{"compound": "HgPbTe₃Zn", "space_group": "I4mm", "method": "PBEsol+D3(BJ)", "average DOS within approximately ±0.2 eV of the Fermi level [states/eV per atom]": 0.514}
{"compound": "InCo5S8", "space_group": "C2/m", "method": "r2SCAN", "remark": "doubtful: it includes the strain energy of another functional's geometry", "E_f [eV/atom]": -0.45}
{"compound": "La3MnFeSb3O14", "space_group": "R-3m", "method": "HSE06", "net magnetic moment μ [μB/atom]": 0.41}
{"compound": "BaLuCuFeO5", "space_group": "P4mm", "system": "+1.5% uniaxial strain along [110]", "method": "PBEsol+SOC", "remark": "not the ground state", "average DOS within approximately ±0.2 eV of the Fermi level [states/eV per atom]": 0.202, "largest on-site spin moment [μB]": 3.633, "maximum absolute site-resolved orbital moment m_orb [μB]": 0.025}
{"compound": "Pb2H6Zn", "space_group": "P21/c", "method": "rVV10", "GH [GPa]": 9.50, "E_Hill [GPa]": 23.97, "ν (Hill average)": 0.261, "directional harmonic mean hole mass ⟨1/mh*⟩⁻¹ [m₀]": 0.398}
{"compound": "OSr", "space_group": "P6₃/mmc", "system": "-1% (112̄0) biaxial strain", "method": "DD-r²SCANH", "calculated Eg^dir [eV]": 5.642, "median optical transition energy E_med [eV]": 11.39, "experimental value": "unstrained OSr (NaCl type, Fm-3m): smallest direct gap 5.79 eV (single crystal, 2 K, direct gap at X point)"}
{"compound": "AuBr₆Cu", "space_group": "P3̄", "method": "mBEEF", "average DOS within approximately ±0.4 eV of the Fermi level [states/eV per atom]": 0.702}
{"compound": "MnCo2Mg3", "space_group": "P4/mmm", "method": "r2SCAN", "net magnetic moment μ [μB/atom]": 1.22}